Simulation summary

We ran r²SCAN+rVV10 on Zn$_{2}$AuRhBa$_{4}$ [P-6m2, no. 187] and found that its resistivity–mean free path product along the worst axis is 45.0 ×10⁻¹⁶ Ω m².
We ran r2SCAN on CaAl$_{2}$O$_{7}$B$_{2}$ [R32, no. 155] and found that its shear modulus μ is 34.7 GPa, its tensile modulus is 93.5 GPa, its negative ratio of transverse to axial strain is 0.35, its density ρ is 2.41 g/cm³, its bulk modulus B is 100 GPa and its A$_{U}$ is 4.3.
We ran r²SCAN+SOC on K2Zr(NH2)6 [R-3c] and found that its valence-band spin splitting is 0.00 meV, its coefficient α of the SOC-induced valence-band spin splitting is 0.00 eV Å, its spin splitting Δ$_{CB}$ is 0.00 meV and its conduction band spin splitting parameter α$_{c}$ is 0.00 eV Å.
When C$_{30}$H$_{22}$N$_{2}$ [P-1, no. 2] is calculated with r²SCAN+rVV10, the energy above the ground-state hull is 187 meV/atom, the cohesive energy is 5.38 eV per atom and the density ρ is 1.38 g/cm³.
We ran r²SCAN+rVV10 on Bi$_{2}$In$_{3}$Sr$_{2}$ [C2/m, no. 12] and found that its average Bader volume per Sr atom is 21.9 Å³, its average Bader volume per In atom is 31.1 Å³ and its average Bader volume per Bi atom is 42.4 Å³.
When InAuAgCa [F-43m, no. 216] is calculated with r2SCAN, the total DOS at the Fermi energy calculated with SOC is 0.38 per eV per atom.
When AgZn6Ga [R-3] is calculated with r2SCAN, the atomic volume is 15.2 Å³/atom.
We ran HSE06 on RhCdAgF$_{6}$ [P4$_{2}$nm, no. 102] and found that its calculated energy band gap is 3.30 eV.
When YZr2F11 [Ibam] is calculated with r2SCAN, the density ρ is 3.92 g/cm³.
We ran r²SCAN+rVV10 on ZnCa$_{2}$Sb [Amm2, no. 38] and found that its resistivity–mean free path product along the worst axis is 200 ×10⁻¹⁶ Ω m².
We ran r²SCAN+rVV10 on SnTl$_{2}$As$_{2}$O$_{6}$ [P-3m1, no. 164] and found that its number of electrons in occupied 2p states per O atom is 4.9 and its centre of gravity of the occupied O 2p states with respect to the top of the valence band is -3.21 eV.
When Tm4Os7Ge6 [Im-3m] is calculated with r2SCAN, the d$_{NN}$(Os–Ge) is 2.57 angstrom and the d$_{NN}$(Tm–Os) is 2.92 angstrom.
We ran r²SCAN+rVV10 on C$_{7}$H$_{13}$Cl$_{2}$N$_{3}$OPt [P-1, no. 2] and found that its electron effective mass is 5.40 m₀.
We ran r2SCAN on Co$_{3}$Fe$_{3}$Si$_{2}$ [Pmmm, no. 47] and found that its atomic volume is 10.9 Å³/atom.
We ran r2SCAN on Cu$_{2}$Ir$_{2}$La$_{3}$Ge$_{4}$ [Immm, no. 71] and found that its wavelength of the dip in R(λ) is 410 nm and its dip reflectance is 38 %.
We ran r²SCAN+U+rVV10 on MnPO$_{3}$F·2H$_{2}$O [P-1, no. 2] and found that its number of electrons in occupied 2p states per O atom is 5.1, its centre of gravity of the occupied O 2p states with respect to the top of the valence band is -4.41 eV, its number of electrons in occupied 2p states per F atom is 5.5 and its centre of gravity of the occupied F 2p states with respect to the top of the valence band is -6.36 eV.
We ran r²SCAN+rVV10 on C$_{9}$H$_{4}$Cl$_{3}$IO [P-1, no. 2] and found that its d$_{NN}$(C–H) is 1.08 angstrom, its C–C nearest-neighbor distance is 1.21 angstrom, its d$_{NN}$(C–O) is 1.35 angstrom, its d$_{NN}$(C–Cl) is 1.72 angstrom and its d$_{NN}$(C–I) is 1.98 angstrom.
We ran r2SCAN on NbTi$_{2}$Sb$_{2}$ [Cmc2$_{1}$, no. 36] and found that its resistivity–mean free path product along the worst axis is 49.4 ×10⁻¹⁶ Ω m².
We ran r2SCAN on MnZr$_{6}$As$_{2}$ [P-62m, no. 189] and found that its bulk modulus K is 115 GPa.
When Zn$_{8}$Cu [I4/mmm, no. 139] is calculated with r2SCAN, the Zn–Zn nearest-neighbor distance is 2.65 angstrom and the d$_{NN}$(Cu–Zn) is 2.67 angstrom.
When Tl2Ag2USe4 [C2/m] is calculated with r²SCAN+rVV10, the splitting between the top valence band and the next same-spin band is 0.13 eV.
We ran r2SCAN on plutonium tetraboride [P4/mbm, no. 127] and found that its number of electrons in occupied 6d states per Pu atom is 2.1, its plutonium 6d band centre (filled states only, Fermi level at zero) is -4.54 eV, its number of electrons in occupied 5f states per Pu atom is 5.3, its plutonium 5f band centre (filled states only, Fermi level at zero) is -1.19 eV, its number of electrons in occupied 2p states per B atom is 2.3 and its boron 2p band centre (filled states only, Fermi level at zero) is -4.96 eV.
We ran HSE06 on BiIn$_{2}$Au$_{3}$ [Cmcm, no. 63] and found that its calculated electronic band gap E$_{g}$ with SOC included is 0.00 eV.
We ran HSE06 on Fe$_{4}$O$_{5}$ [Cmcm, no. 63] and found that its max. abs. magnetic moment per Fe atom (within atomic spheres) is 4.00 Bohr magnetons.
We ran r²SCAN+SOC on C$_{2}$H$_{9}$GaN$_{2}$ [Cc, no. 9] and found that its valence-band spin splitting is 0.00 meV and its spin splitting Δ$_{CB}$ is 2 meV.
When Cu$_{2}$AgCsI$_{4}$ [I222, no. 23] is calculated with r²SCAN+SOC, the valence-band spin splitting is 12 meV, the coefficient α of the SOC-induced valence-band spin splitting is 0.18 eV Å and the spin splitting Δ$_{CB}$ is 0.00 meV.
When RhTe6I3 [R-3c] is calculated with r²SCAN+rVV10, the electron effective mass is 0.32 m₀.
We ran r2SCAN on SnAuHo [P6$_{3}$mc, no. 186] and found that its ΔH$_{f}$ is -0.91 eV per atom.
We ran r²SCAN+SOC on K$_{3}$Ga$_{2}$P$_{3}$O$_{12}$ [Pna2$_{1}$, no. 33] and found that its valence-band spin splitting is 0.00 meV and its spin splitting Δ$_{CB}$ is 0.00 meV.
When SnIn$_{3}$ [C2/m, no. 12] is calculated with r2SCAN, the Fermi-level density of states is 0.45 per eV per atom.
When PdY$_{2}$La [P4/mmm, no. 123] is calculated with r2SCAN, the C$_{abs}$/V of a small sphere in water (400–700 nm) is 21 μm²/μm³ and the C$_{abs}$/V of a small sphere in water (700–1350 nm) is 4.8 μm²/μm³.
We ran r²SCAN+U on In$_{2}$MnF$_{6}$ [P-1, no. 2] and found that its average Bader volume per Mn atom is 10.2 Å³, its average Bader volume per In atom is 15.9 Å³ and its average Bader volume per F atom is 13.8 Å³.